According to r2SCAN+SOC, HfZr9Ga6O2 (space group P1) (far pair) (remark: doubtful: it includes the strain energy of another functional's geometry) has a pair interaction energy (negative = attractive) of -0.195 eV.
According to HISS, GaAl3B4CN7 (space group P1, triclinic) (pair in the close arrangement) (remark: doubtful: it includes the strain energy of another functional's geometry) has a pair interaction energy (negative = attractive) of -4.538 eV.